Computed values

r2SCAN+U gives MgFe2O4 (Imma) (element: O, face: (1 1 0)) a surface oxygen vacancy formation energy of 1.81 eV.
r2SCAN+U predicts that Ti2VO5 (C2/c) (element: O, face: (1 0 0)) has a surface oxygen vacancy formation energy of 4.65 eV.
r2SCAN+U gives ZnMnSi2O6 (C2/c) a surface oxygen vacancy formation energy of 4.99 eV.
r2SCAN predicts that cubic BaTiO3 (Pm-3m) (element: O) has a surface oxygen vacancy formation energy of 4.96 eV.
r2SCAN+U gives inverse spinel NiFe2O4 (P4122) (element: O) a surface oxygen vacancy formation energy of 1.57 eV.
r2SCAN predicts that pyrochlore Cd2Ta2O7 has a surface oxygen vacancy formation energy of 2.06 eV.
r2SCAN predicts that CaAl2O(BO3)2 (R-3c) has a surface oxygen vacancy formation energy of 5.85 eV.
r2SCAN+U predicts that FeTiO3 (P-1) has a surface oxygen vacancy formation energy of 5.66 eV.
r2SCAN+U predicts that melilite-type Sr2CoGe2O7 (element: O, face: (0 0 1)) has a surface oxygen vacancy formation energy of 3.34 eV.
r2SCAN predicts that MgMnO3 ilmenite has a surface oxygen vacancy formation energy of 3.30 eV.
r2SCAN predicts that Bi2Si3O9 (P63/m) (element: O, face: (0 0 1)) has a surface oxygen vacancy formation energy of 4.10 eV.
r2SCAN predicts that Sc4In2O9 (P-3c1) has a surface oxygen vacancy formation energy of 3.80 eV.
r2SCAN predicts that CaV3O8 (P21/m) (element: O) has a surface oxygen vacancy formation energy of 2.93 eV.
r2SCAN predicts that BaZn2(PO4)2 (P21/c) has a surface oxygen vacancy formation energy of 3.98 eV.
r2SCAN gives InV3O9 (C2/c) a surface oxygen vacancy formation energy of 3.35 eV.
r2SCAN+U predicts that Ca3V5O12 (R-3c) has a surface oxygen vacancy formation energy of 3.52 eV.
r2SCAN gives Sr2Zr7O16 (R-3) a surface oxygen vacancy formation energy of 6.44 eV.
r2SCAN+U predicts that HfV2O6 (Pbcn) (element: O) has a surface oxygen vacancy formation energy of 3.19 eV.
r2SCAN+U gives Ca6MoO8 (Fm-3m) a surface oxygen vacancy formation energy of 5.35 eV.
r2SCAN gives orthorhombic Y2W3O12 (Pbcn) a surface oxygen vacancy formation energy of 4.60 eV.